DFT results

At the DFT-PBEsol level, a Pd_Mn× center in GaPd₂Mn [P4/mmm] (32-atom simulation cell) shows a mean outward relaxation of the nearest neighbours around the defect of 0.011 Å and a largest displacement of a host atom of 0.103 Å.
At the DFT-PBEsol level, the (100) surface of BaMgPt2Al [I-4m2] (4.3 Å film) (remark: doubtful) shows an electronic DOS in a window of about ±0.2 eV centered on the Fermi energy of 0.554 states/eV per atom.
At the DFT-r2SCAN level, the (010) surface of HfTiN2 [Pmmn] (8.7 Å film) shows a specific surface energy of 1.64 J m⁻².
According to DFT-r2SCAN, a (101) film of Ti4PtZn (about 9 Å thick, with Nb for the outermost Ti) has a workfunction of 3.60 eV.
According to MS-B86bl, a 2D sheet of PdGeSe₄ [P2/m] (1-layer-thick film) has an ionisation energy of 5.57 eV.
At the DFT-PBEsol level, a V_Hg× center (site 2 of 3) in Zn₂Hg₃SeTe₄ [Imm2] (vs. pure elements, 30 atoms/cell) shows an E_f of 1.57 eV.
According to HISS, a (101) film of NiCuIn4 (about 7 Å thick ({111} on the underlying cubic axes), with Al for the outermost In) has a workfunction of 3.93 eV.
At the DFT-PBEsol level, a C_O center (6-fold site) in Ta₂SrBa₃O₉ [P3̄m1] (doped with 3.7% carbon) (remark: doubtful: differences from other cells or methods may come from unequal k-meshes, smearings or other settings) shows a largest on-site spin moment of 1.110 μ_B.
According to DFT (LDA), Cr substituting for Co in Co3NiAs3S5 [R3] (1 in 6) has an electronic DOS in a window of about ±0.4 eV centered on the Fermi energy of 0.440 states/eV per atom.
At the DFT-PBEsol level, a 2D sheet of CrCu₂S₄ shows an E_vac − E_CBM of 5.02 eV.
According to DFT-PBEsol, the (100) Au₅InSb₂ surface [P2₁/m] (9.7 Å slab) has a specific surface energy of 0.49 J m⁻².
According to LAK, AlHf₆As₂ [P6̄2m] has an electronic DOS in a window of about ±0.4 eV centered on the Fermi energy of 0.312 states/eV per atom.
According to DFT-r2SCAN, the (101̄0) In₃Au₂IrY₃ surface [P6̄2m] (13.2 Å slab) has a workfunction of 3.44 eV.
At the r2SCAN+SOC level, the (101) Mo₂WTa₃ surface [P4/mmm] (9.1 Å slab) shows a workfunction of 3.82 eV.
According to DFT-PBEsol, the (100) NiIr₂Fe surface [I4̄m2] (5.5 Å slab) has an electronic DOS in a window of about ±0.2 eV centered on the Fermi energy of 1.397 states/eV per atom, a spin polarization near the Fermi level of -7.20 % and a largest on-site spin moment of 2.950 μ_B.
According to DFT-HSE06, La substituting for Ca in Sr2CaCu2 [P4/mbm] (1 in 6) has a ΔE_sub of 0.24 eV.
At the DFT-HSE06 level, the (010) Cu₆Ag surface [Immm] (3.5 Å slab) (remark: doubtful) shows an electronic DOS in a window of about ±0.2 eV centered on the Fermi energy of 0.339 states/eV per atom.
At the DFT-r2SCAN level, a Heᵢ× center in MnLiCs₂H₆ [P3̄] (vs. pure elements, 30 atoms/cell) shows an E_f of 0.41 eV.
According to DFT-HSE06, Ba2AgO4 [I4/mmm] has a calculated bandgap of 0.00 eV.
At the DFT-PBEsol level, Ag13In2 [P-1] shows a cell volume per atom of 17.3 Å³/atom.
At the r2SCAN+rVV10 level, As substituting for Ge (3-fold site) in Ge2SbSe3 [P-1] (1 in 12) shows an electronic DOS in a window of about ±0.4 eV centered on the Fermi energy of 0.195 states/eV per atom.
At the DFT-HSE06 level, the (101̄0) Co₅Ir surface [P6̄2m] (7.5 Å slab) shows a magnetic moment per atom of 1.81 μ_B/atom.
According to MACE-MPA-0+D3(BJ) (machine-learned potential), CuAgTlAlS4 [I-4] has an E_form of -0.54 eV per atom.
According to DFT-PBEsol, a (110)-oriented slab of iron disilicide (FeSi₂) (t ≈ 8 Å, outermost Fe atoms replaced with Cr) (remark: doubtful) has an average nearest-neighbor distance ⟨d_NN⟩ of 2.352 Å, a thickness between the outermost atoms of 6.554 Å and a substituent–host nearest-neighbor distance in the film of 2.432 Å.